gaseous TiF4, 10 Pa in 100 Pa of N2 | unimolecular rate theory on PBE0-D3(BJ) (remark: the same calculation in ωB97M-V missed its lab check on main-group rates) | log10 of an upper bound on the summed rates of all one-step unimolecular decomposition channels in s⁻¹ at 100 °C -58.2 | log10 of an upper bound on the summed rates of all one-step unimolecular decomposition channels in s⁻¹ at 200 °C -42.4 | log10 of an upper bound on the summed rates of all one-step unimolecular decomposition channels in s⁻¹ at 300 °C -32.3 | log10 of an upper bound on the summed rates of all one-step unimolecular decomposition channels in s⁻¹ at 400 °C -25.3
HfZrO4 [Pc], Br migration by the interstitial mechanism, an ordered alloy, path: the lowest for long-range travel along one line, charge +1 | HSE06 (remark: not checked against measurements) | migration energy 1.25 eV
dissociation of adsorbed SiClI<sub>3</sub> into SiI<sub>3</sub>* and Cl* on Si-terminated C54 TiSi<sub>2</sub>(111) | rev-vdW-DF2 (remark: this method missed its lab check; only an estimate, as no saddle converged) | forward activation barrier from the adsorbed reactant 0.39 eV | energy of the activated complex relative to the reactant in the gas phase -0.34 eV
Cu(100) with 1.0 F per nm² on its terrace, etch step *Cu + *F → CuF(g) (the Cu is an adatom, and takes F from the terrace), 1.01 nm² cell | r²SCAN+rVV10 (remark: not checked against measurements; a higher saddle may lie on the way) | activation energy 0.21 eV | energy barrier of the back reaction from the adsorbed products 0.16 eV | overall barrier including desorption (largest rise from any state to a later one) 3.33 eV